First-principles data

gas-phase dissociation NtBu → (CH3)2CN + CH3, parent molecule: tert-butylnitrene by ωB97M-V//ωB97X-D3(BJ) (remark: not checked against measurements) => BDE at 0 K 0.76 eV
F segregated at the Σ3 (111)[1$\bar{1}$0] symmetric tilt grain boundary in fcc Ir, solute replacing Ir at 2.2 Å from the GB plane, coverage of 1 atom per 0.77 nm² by r2SCAN (remark: this method missed its lab check) => E$_{seg}$ relative to a substitutional site in bulk Ir (negative if bound) -0.18 eV